First-principles data

monoclinic HfO2, interstitial W, charge +1, spin 1/2, about C1 symmetry, nucleus: Hf with 7 O at 2.07 to 2.31 Å and 1 W at 2.59 Å, 2.59 Å from the atom with the most spin
functional: PBEsol on HSE06 geometries
remark: hardly checked against measurements for such a metal; the isotropic part lacks core polarization
Hf-177 isotropic HFCC: 3.53 MHz
b(¹⁷⁷Hf) in A∥ = a + 2b: 1.32 MHz